| formula | case | theory | remark | defect level (0/-1) above E_V of 4H-SiC [eV] |
|---|---|---|---|---|
| an O vacancy with added H near the interface of SiO2 on the polar faces of 4H-SiC | 3.1 Å into the amorphous SiO2 from interface 1, the Si face, (0001), of 4H-SiC against SiO2 | TASK | one site in one model; one charge is only metastable; its rebonding leaves an atom further out short of a bond; the same calculation in HSE06 missed its lab check | 3.20 |